According to HSE06, an added F atom (bonded to 1 Ga at 2.12 Å, 1 Zn at 2.14 Å and 1 In at 2.20 Å; 3.5 Å into the amorphous InGaZnO4 from the interface) at an O vacancy with added F (charge +1; 3.5 Å into the amorphous InGaZnO4 from the interface) in a stack of amorphous SiO2 on amorphous InGaZnO4 (model 2) (remark: one small model of the interface) has a q_F (IAO, ground state) of -0.57 e.